DFT results

Compound  Space group  System  Functional  Calculated band gap [eV]  measured
CuPd4In  Cmmm  -  DFT (r2SCAN)  0.00  -
Sr6ZnGa  Cmmm  -  HSEsol  0.00  -
Si7C  Pm  +3% equibiaxial strain in (100)  MS-B86bl  0.00  -
Ba2Al3GaSe8  Pm  -  optB86b-vdW  2.60  -
CrB-type MnB  -  +1.6% equibiaxial strain in (010), other strain components zero  hybrid DFT (HSE06)  0.00  unstrained MnB (Pnma): band gap = 0 eV (a metal, no gap)
HfTa3N4  C2/m  -  DFT (r2SCAN)  0.00  -
CoPt4  I4/mmm  -  PBEsol+DMFT  0.00  -
HfPt2Al  Fm-3m  -  GW (G0W0 from PBEsol)  0.00  -
CsInZnF6  P312  -  DD-r²SCANH  10.35  -
OsF2I2  Cmmm  -  DFT (r2SCAN)  0.89  -
Ba2InSbP  P21/m  at 2 GPa  HSE03  0.00  -
YbNi2As2  I4/mmm  +2% biaxial strain in the (100) plane, other dimensions held  hybrid DFT (HSE06)  0.00  -